| Compound | Case | Functional | Remark | Result |
|---|---|---|---|---|
| Mo on Al's site near the interface of amorphous Al2O3 on monolayer MoS2 | 2.9 Å into the amorphous Al2O3 from interface 1, at a site bonded to 4 O | HSE06+D3(BJ) | one site in one model; not converged with the cell's size; this method missed its lab check | thermodynamic charge transition level ε(+2/+1) relative to the valence band maximum of monolayer MoS₂ 1.51 eV; (+2/+1) defect level below E_C of 1L MoS₂ 0.61 eV; ε(+2/+1) − E_VBM, a-Al₂O₃ 2.18 eV; thermodynamic transition level (+2/+1), energy below the conduction band minimum of amorphous Al₂O₃ 3.26 eV |
| sulfur vacancy with an added hydrogen atom near the interface of amorphous SiO₂ deposited on monolayer MoS₂ | 1.5 Å from interface 1 in monolayer MoS₂ | TASK | one site in one model; the same calculation in HSE06 missed its lab check | thermodynamic charge transition level ε(+1/0) relative to the valence band maximum of monolayer MoS₂ 0.53 eV; thermodynamic charge transition level ε(0/-1) relative to the valence band maximum of monolayer MoS₂ 1.35 eV |